- Ge substituting for one Ir atom in the outermost plane of stepped Ir(211): r2SCAN+rVV10 on rescaled rev-vdW-DF2 geometries (remark: the same calculation in rev-vdW-DF2 missed its lab check on pure metals) substitution energy (Ge taken from solid Ge, Ir returned to solid Ir) -1.96 eV, segregation energy (from the like site 4.6 Å deep, negative if this site is favored) -2.48 eV
- N in place of one Si atom 3.0 Å below the Si-terminated NiSi2(111) surface, N relaxes off the site: RPBE on rescaled rev-vdW-DF2 geometries (remark: the same calculation in rev-vdW-DF2 missed its lab check on pure metals) substitution energy (N taken from gaseous NH3 minus 3/2 H2, Si returned to solid Si) 3.22 eV, segregation energy (from the like site 4.6 Å deep, negative if this site is favored) -0.07 eV
- fluorine substituting for a single nickel atom 4.4 Å beneath the nickel-terminated (100) surface of delta-Ni2Si, indexed with b < a < c: r2SCAN+rVV10 on rescaled rev-vdW-DF2 geometries (remark: the same calculation in rev-vdW-DF2 missed its lab check on pure metals; the clean slab may be magnetic) substitution energy (F taken from gaseous HF minus ½ H2, Ni returned to ferromagnetic solid Ni) 3.23 eV
- Si-terminated hexagonal MoSi2(10-11) with one Mo atom 2.4 Å below the surface replaced by Ru: rev-vdW-DF2 (remark: this method missed its lab check on pure metals) substitution energy (Ru taken from solid Ru, Mo returned to solid Mo) -0.26 eV, segregation energy (from the like site 4.6 Å deep, negative if this site is favored) -0.46 eV
- Hf in place of one Ir atom 0.8 Å below the Si-terminated IrSi(011) surface, axes b < a < c: rev-vdW-DF2 (remark: this method missed its lab check on pure metals) substitution energy (Hf taken from solid Hf, Ir returned to solid Ir) 0.14 eV
- In in place of one Pd atom 3.9 Å below the Pd(100) surface: r2SCAN+rVV10 on rescaled rev-vdW-DF2 geometries (remark: the same calculation in rev-vdW-DF2 missed its lab check on pure metals) substitution energy (In taken from gaseous InH3 minus 3/2 H2, Pd returned to solid Pd) -4.19 eV
- Hf in place of one Rh atom 0.5 Å below the Si-terminated MnP-type RhSi(011) surface, axes b < a < c: RPBE on rescaled rev-vdW-DF2 geometries (remark: the same calculation in rev-vdW-DF2 missed its lab check on pure metals) substitution energy (Hf taken from solid Hf, Rh returned to solid Rh) 1.29 eV, segregation energy (from the like site 3.3 Å deep, negative if this site is favored) 0.14 eV
- Si in place of one Al atom 2.8 Å below the Al-terminated RuAl(100) surface: r2SCAN+rVV10 on rescaled rev-vdW-DF2 geometries (remark: the same calculation in rev-vdW-DF2 missed its lab check on pure metals) substitution energy (Si taken from solid Si, Al returned to solid Al) -0.20 eV, segregation energy (from the like site 5.8 Å deep, negative if this site is favored) 0.22 eV
- substitutional As at the Nb site 4.1 Å below the Si-terminated NbSi2(10-12) surface: BEEF-vdW on rescaled rev-vdW-DF2 geometries (remark: the same calculation in rev-vdW-DF2 missed its lab check on pure metals; metastable, as a structure with a displaced host atom lies lower) substitution energy (As taken from gaseous AsH3 minus 3/2 H2, Nb returned to solid Nb) 3.65 eV
- Ru in place of one Ni atom 0.1 Å below the Ni/Si-terminated NiSi(010) surface, axes b < a < c: RPBE on rescaled rev-vdW-DF2 geometries (remark: the same calculation in rev-vdW-DF2 missed its lab check on pure metals) substitution energy (Ru taken from solid Ru, Ni returned to ferromagnetic solid Ni) 0.27 eV, segregation energy (from the like site 5.0 Å deep, negative if this site is favored) 0.26 eV
- H_Rh defect 2.2 Å below the Rh(111) surface, H sits at the side of the vacancy, whose formation is included: rev-vdW-DF2 (remark: this method missed its lab check on pure metals) substitution energy (H taken from gaseous ½ H2, Rh returned to solid Rh) 1.49 eV, segregation energy (from the like site 4.3 Å deep, negative if this site is favored) -0.47 eV
- Al/Ir-terminated IrAl(110) with one Ir atom 0.3 Å below the surface replaced by Zn: RPBE on rescaled rev-vdW-DF2 geometries (remark: the same calculation in rev-vdW-DF2 missed its lab check on pure metals) substitution energy (Zn taken from solid Zn, Ir returned to solid Ir) 0.61 eV, segregation energy (from the like site 4.4 Å deep, negative if this site is favored) -1.36 eV